First-principles data

crystal, space group, functional, remark, result
tetragonal NaFr₂H₃, "I4/mmm, no. 139", PBEsol, -, effective mass of electrons 0.63 mₑ
tetragonal RhMnHf₂, "P4/mmm, no. 123", r2SCAN, -, C33 350.7 GPa; C44 71.40 GPa; isotropic Poisson ratio (VRH) 0.300; aggregate compressional wave velocity VP 4.809 km/s; S-wave velocity of the polycrystalline material 2.571 km/s; θD from elastic constants 338.0 K
HgBe3S2Te2, Cm, HSE06, -, mean atomic volume 22.1 Å³/atom
orthorhombic PtPdCs₄H₄, "Cmmm, no. 65", HSE06, -, computed E_gap 1.89 eV
monoclinic AgLi₃SrBa₃As₄, "Cm, no. 8", MS1, doubtful: it includes the strain energy of another functional's geometry, mixing energy relative to Ba₄Li₃AgAs₄ and Sr₄Li₃AgAs₄ in the Imm2 structure 4.873 meV per atom
monoclinic Pt₃CoFe₂, "P2/m, no. 10", PBEsol+SOC, -, "near-Fermi-level density of states (DOS, window half-width ≈ 0.2 eV) 0.910 states/eV per atom; maximum spin magnetic moment on a single atom 2.962 Bohr magnetons; magnitude of the largest atomic orbital magnetic moment 0.079 Bohr magnetons"
IrPtSi, F-43m, revTPSS, -, "near-Fermi-level density of states (DOS, window half-width ≈ 0.2 eV) 0.283 states/eV per atom; average Fermi velocity 10.86 10⁵ m/s"
monoclinic GaInS₂, "Cm, no. 8", rev-vdW-DF2, -, formation energy -0.63 eV atom⁻¹
Be2Cd4SeTe5, P3m1, PET-OMat-S (machine-learned potential), -, modulus of rigidity (Hill average) 15.31 GPa; VRH Young's modulus 40.74 GPa; C11 58.76 GPa; C12 26.01 GPa; C13 28.03 GPa; C33 82.81 GPa
monoclinic SnHf₂SSe₅, "Cm, no. 8", rVV10, -, mean atomic volume 26.0 Å³/atom
monoclinic Ag₂CuRbTeSe, "Cm, no. 8", LDA, -, mean atomic volume 28.6 Å³/atom
KAsS2, P-3m1, LDA, -, formation energy -0.69 eV atom⁻¹
trigonal Al₂InSc₃N₆, "P3m1, no. 156", PBEsol, -, computed smallest valence-to-conduction band gap at the same k-point 1.321 eV
HfPdGe, P63mc, MS2, -, computed E_gap 0.00 eV
tetragonal ZnFe₂MnN, "P4/mmm, no. 123", PBEsol+DMFT, -, largest local d moment surviving at long times in the paramagnet 2.979 Bohr magnetons; maximum instantaneous local moment of a d shell 3.272 Bohr magnetons
orthorhombic SrBa, "Cmmm, no. 65", PBEsol, -, resistivity ρ at 300 K 30.3 micro-ohm cm
monoclinic Ca₆Te₂S₃Se, "C2, no. 5", LDA, doubtful: it includes the strain energy of another functional's geometry, formation energy -2.02 eV atom⁻¹
cubic SnAuSb, "P2₁3, no. 198", r2SCAN+rVV10, doubtful, "near-Fermi-level density of states (DOS, window half-width ≈ 0.4 eV) 0.379 states/eV per atom"
cubic AgCaSrP, "F-43m, no. 216", evGW0@r2SCAN, -, computed E_gap 0.27 eV
tetragonal Mo₅Ti₃, "P4mm, no. 99", r2SCAN, -, mean atomic volume 15.9 Å³/atom
Bi2SO6, C2/c, LDA, -, mean atomic volume 12.8 Å³/atom
ZrPt2Zn, P4/mmm, HSE12s, -, "near-Fermi-level density of states (DOS, window half-width ≈ 0.2 eV) 0.374 states/eV per atom; average Fermi velocity 6.051 10⁵ m/s; modulus of rigidity (Hill average) 64.61 GPa; VRH Young's modulus 173.8 GPa; C11 236.2 GPa; C12 161.2 GPa"
orthorhombic In₃Mo₂Sb, "Fmm2, no. 42", PBEsol, -, "near-Fermi-level density of states (DOS, window half-width ≈ 0.2 eV) 0.460 states/eV per atom; modulus of rigidity (Hill average) 54.21 GPa; VRH Young's modulus 138.7 GPa; isotropic Poisson ratio (VRH) 0.279; aggregate compressional wave velocity VP 4.485 km/s; S-wave velocity of the polycrystalline material 2.483 km/s"
cubic CuNiAs, "F-43m, no. 216", r2SCAN, doubtful, resistivity ρ at 300 K 24.4 micro-ohm cm